Simulation summary

When Sc₄SnSiC₂ (space group P6̄m2) is calculated with r²SCAN, the C 2p orbital occupancy per atom is 3.5 and the carbon 2p band centre (filled states only, Fermi level at zero) is -1.98 eV. When YRuIrGe2 (space group I-4m2) is calculated with r²SCAN, the Ge 4s orbital occupancy per atom is 1.3, the germanium 4s band centre (filled states only, Fermi level at zero) is -9.79 eV, the Ge 4p orbital occupancy per atom is 2.8 and the germanium 4p band centre (filled states only, Fermi level at zero) is -4.09 eV. We ran r²SCAN on LaGa₄Am₃O₁₂ (space group Pm) and found that its La 5d orbital occupancy per atom is 1.1, its occupied La 5d band center relative to the valence band maximum is -4.36 eV, its La 4f orbital occupancy per atom is 0.2, its occupied La 4f band center relative to the valence band maximum is -3.45 eV, its Ga 4s orbital occupancy per atom is 0.5 and its occupied Ga 4s band center relative to the valence band maximum is -7.67 eV. When Y₂NiAlSi (space group Imm2) is calculated with r²SCAN, the Y 4d orbital occupancy per atom is 2.1, the yttrium 4d band centre (filled states only, Fermi level at zero) is -2.11 eV, the Ni 3d orbital occupancy per atom is 8.9, the nickel 3d band centre (filled states only, Fermi level at zero) is -1.90 eV, the Al 3p orbital occupancy per atom is 2.4 and the aluminum 3p band centre (filled states only, Fermi level at zero) is -2.65 eV. When La₂Pd₄SnSb₃ (space group P4̄m2) is calculated with r²SCAN, the Sn 5s orbital occupancy per atom is 1.5, the tin 5s band centre (filled states only, Fermi level at zero) is -7.44 eV, the Sn 5p orbital occupancy per atom is 2.6, the tin 5p band centre (filled states only, Fermi level at zero) is -3.28 eV, the Sb 5s orbital occupancy per atom is 1.5 and the antimony 5s band centre (filled states only, Fermi level at zero) is -9.99 eV. When Li4CuMn3(PO4)4 (space group Pm) is calculated with r²SCAN+U, the Cu 3d orbital occupancy per atom is 9.2, the occupied Cu 3d band center relative to the valence band maximum is -2.53 eV, the Mn 3d orbital occupancy per atom is 5.2, the occupied Mn 3d band center relative to the valence band maximum is -2.41 eV, the P 3p orbital occupancy per atom is 1.1 and the occupied P 3p band center relative to the valence band maximum is -6.72 eV. When CaIn2P2 (space group R-3m) is calculated with r²SCAN+rVV10, the In 5s orbital occupancy per atom is 1.1, the occupied In 5s band center relative to the valence band maximum is -6.40 eV, the In 5p orbital occupancy per atom is 1.8, the P 3p orbital occupancy per atom is 4.2 and the occupied P 3p band center relative to the valence band maximum is -3.14 eV. We ran r²SCAN on YAu₉Zn₃ (space group C2/m) and found that its Y 4d orbital occupancy per atom is 2.1, its yttrium 4d band centre (filled states only, Fermi level at zero) is -3.22 eV, its Au 5d orbital occupancy per atom is 9.8, its gold 5d band centre (filled states only, Fermi level at zero) is -4.72 eV, its Zn 3d orbital occupancy per atom is 10 and its zinc 3d band centre (filled states only, Fermi level at zero) is -7.83 eV.